DFT results

[r2SCAN-D4//PBE0-D3(BJ)] the gas-phase reaction AlH2(SH) → AlH + H2S (remark: not checked against measurements): reaction enthalpy at 298 K = 252.2 kJ/mol
[DFT (r2SCAN)] amorphous In-Ga-Zn-O (In:Ga:Zn = 5:1:3), O atom (bonded to 4 In at 2.18 to 2.33 Å), defect-free quenched configuration #4 (remark: such values missed their lab check; a learned potential made the glass): quadrupole coupling C_Q of ¹⁷O = 2.14 MHz, field-gradient asymmetry η = 0.45